First-principles data

Compound	Case	Method	Remark	Result
Cu at the Σ5 (001) twist grain boundary in bcc Mo	0.99 nm² per solute atom	DFT-r2SCAN	only its sign was checked against measurements	change in ideal work of separation per segregant atom, Rice-Wang thermodynamic model, segregant remaining at its as-fractured site (negative if embrittling) -0.45 eV; change in ideal work of separation per area, solute remaining where cleavage leaves it -0.07 J/m^2
S at the Σ11 (332)[1-10] symmetric tilt grain boundary in fcc Cu	one solute atom per 1.20 nm²	DFT-PBEsol	only its sign in r2SCAN was checked against measurements	Rice-Wang ΔW_sep per solute, most favorable free-surface site on either side of the fracture (< 0 embrittling) -1.70 eV